DFT results

Calculations on the reaction H(g) + Cl* → HCl(g) (abstraction by a radical) at a surface Si atom on Cl-covered Si(001)-2×1, with one C atom just under the site (2.36 nm² cell) with RPBE//r2SCAN+rVV10 (remark: r2SCAN+rVV10 missed its lab check on barriers) yield an activation barrier relative to the adsorbed state of 0.22 eV, an ETS − E(separated reactants) of 0.29 eV, a reverse barrier from the adsorbed products of 1.03 eV and an overall reaction barrier, maximum energy rise from any state to a subsequent state, including product desorption of 0.29 eV. Calculations on the gas-phase dissociation HfHCl3 → HfCl3 + H with CCSD(T)//ωB97X-D3(BJ) (remark: not checked against measurements) yield an energy required to break the bond at T = 0 K of 3.25 eV. Calculations on defect complex of an oxygen vacancy and an added hydrogen atom near the a-SiO2/a-InGaZnO4 heterointerface (3.3 Å into the a-InGaZnO4 from interface 1) with r2SCAN meta-GGA (remark: one site in one model; one charge is only metastable; the glass itself may hold the carrier; the passivant doesn't stay bonded at the defect; includes a wider rearrangement of the stack; its depth differs with its charge; the same calculation in HSE06 missed its lab check) yield a (+3/+1) charge transition level above the VBM of amorphous InGaZnO4 of 1.84 eV. With rev-vdW-DF2, we obtain for the dissociation of adsorbed HfBr3 into adsorbed HfBr2 and Br on the Hf/N-terminated HfN(100) surface (remark: this method missed its lab check; the program warned about an electronic state) a forward activation barrier from the adsorbed reactant of 0.28 eV. With HSE06 on r2SCAN geometries, we obtain for an O atom (bonded to 1 Ga and 3 Zn; 3.85 Å from the defect) at an O vacancy holding one H (charge -1; as H on metal; the missing O was bonded to 1 In, 1 Ga and 1 Zn; nearest metals Ga at 1.8 Å, Zn at 2.0 Å, In at 2.5 Å, Zn at 3.0 Å and Zn at 3.3 Å) in amorphous In-Ga-Zn oxide (In:Ga:Zn = 2:1:2) (remark: such values missed their lab check; a learned potential made the glass; it may ionize in a larger cell; metals trap two of the electrons, and in HSE06 such forms are almost never as stable as charge +1; includes a lasting rearrangement of the glass) a ¹⁷O quadrupole coupling constant (C_Q) of 2.84 MHz. Calculations on Ni on the Y site (NiY) in C-type Y2O3 (ground-state structure at each charge state q) with HSEsol (remark: the supercell may bias an open shell's anisotropy; not checked against measurements) yield a lowest principal value of the elastic dipole tensor for q = -1, EF = E_VBM (positive = expansive) of -8.6 eV, an intermediate principal component of the defect elastic dipole in charge state -1, Fermi energy at the valence-band maximum, positive for a defect that expands the host of -8.6 eV and a most positive principal value of the elastic dipole tensor for charge state -1, Fermi level pinned at the VBM (positive for an expansive defect) of -4.1 eV. With HSE06 hybrid DFT, we obtain for oxygen interstitial (O_i) in a-In-Ga-Zn-O with In:Ga:Zn = 3:1:1 (site whose relaxed q = 0 state is a peroxy group, bonds in Å: first O to Ga 1.97 and In 2.19, second O to Zn 2.01 and In 2.20) (remark: a learned potential made the glass; not checked against measurements, and a related check on crystals missed; one site in one model) a (0/−2) defect level above the top of the valence band of 1.62 eV. Calculations on Zr2Si (space group I4/mcm) (0.2 at.% excess Si) with PBEsol + transition-state theory with r2SCAN vibrations (remark: the same calculation in r2SCAN missed its lab check on diffusion in compounds; a lower path may exist) yield an activation energy for net-transport (non-tracer) diffusion of Si along the c axis at 300 °C of 2.71 eV, a log₁₀ of the c-axis Si diffusivity for net mass transport (not the tracer diffusivity) in cm²/s at 100 °C of -39.1, a log₁₀ of the c-axis Si diffusivity for net mass transport (not the tracer diffusivity) in cm²/s at 300 °C of -26.4 and a log₁₀ of the c-axis Si diffusivity for net mass transport (not the tracer diffusivity) in cm²/s at 400 °C of -22.8. Calculations on the reaction Si-H + HCl → Si-Cl + H2 of one molecule with one Si-H bond in hydrogenated a-SiC containing 42 atom % H (Si40C44H60 supercell) (lowest obtained in a survey of bonds of the same type) with rev-vdW-DF2 on r2SCAN+rVV10 geometries (remark: barely checked against measurements; the glass is a bond-switching model; probably about 0.2 eV too low, to judge by coupled cluster on molecules) yield a reaction barrier measured from the free molecule and the empty glass of 0.67 eV. Calculations on the twin boundary on (31-44) in hcp Re with r2SCAN meta-GGA (remark: not checked against measurements; may depend on the cell's size) yield an interfacial work of separation of 5.81 J m⁻². Calculations on gaseous [B(OMe)3]2 with PBE0-D3(BJ) yield a d(B-O), centre to ligand of 1.363 angstrom, an IAO charge on the central B of 0.67 e, a Bader charge of the central B atom of 2.38 e and an intramolecular distance between the two central atoms of 3.272 angstrom. Calculations on a Ga atom (bonded to 4 O; 3.09 Å from the defect) at an O vacancy holding one H (charge -1; as H on metal; the missing O was bonded to 3 In; nearest metals In at 1.6 Å, In at 2.1 Å, Ga at 3.1 Å, In at 3.5 Å and In at 3.6 Å) in amorphous In-Ga-O with In:Ga = 1:1 with LAK on r2SCAN geometries (remark: such values missed their lab check; a learned potential made the glass; it may ionize in a larger cell; metals trap two of the electrons, and in HSE06 such forms are almost never as stable as charge +1) yield a ⁷¹Ga quadrupolar coupling constant C_Q of 18.8 MHz. Calculations on an O atom (bonded to 3 Zn; to 4 Zn without the defect; 1.79 Å from the defect) at an O vacancy (charge +2; the missing O was bonded to 1 Ga and 2 Zn; nearest metals Zn at 1.9 Å, Ga at 2.1 Å, Zn at 2.6 Å, Zn at 2.8 Å and Zn at 3.3 Å) in a-InGaZnO4 with r2SCAN meta-GGA (remark: not checked against measurements; a learned potential made the glass; without the cell's charged background, about 0.2 eV higher per unit of positive charge; with the core hole its sign may differ) yield an initial-state O 1s core-level binding energy shift relative to the O average in the defect-free film of -0.41 eV and a defect-induced initial-state shift in the O 1s binding energy of the same atom of -0.17 eV. With r2SCAN-D4//ωB97X-D3(BJ), we obtain for the gas-phase ion-pair formation e⁻ + InBr3(NHMe2) → InBr3⁻ + HNMe2⁺ + e⁻ (remark: not checked against measurements) a thermochemical reaction threshold ΔE(0 K) of 6.82 eV. Calculations on amorphous In-Ga-O with In:Ga = 1:5 (defect-free quenched configuration #1) with LAK ΔSCF on r2SCAN geometries (remark: such values missed their lab check; a learned potential made the glass) yield a change in the mean O 1s − In 3d binding energy difference relative to crystalline In2O3 of 0.28 eV and a Δ[EB(O 1s) − EB(Ga 2p)] (mean binding energies, relative to crystalline β-Ga2O3) of -0.10 eV. With HSE06 on r2SCAN geometries, we obtain for a Zn atom (bonded to 4 O; 3.71 Å from the defect) at an O vacancy (charge 0; the missing O was bonded to 4 Zn; nearest metals Zn at 1.6 Å, Zn at 1.7 Å, Zn at 1.7 Å, Zn at 1.9 Å and Zn at 3.7 Å) in amorphous Ga-Zn-O with Ga:Zn = 1:5 (remark: such values missed their lab check; a learned potential made the glass) a zinc-67 quadrupolar coupling C_Q of 30.6 MHz.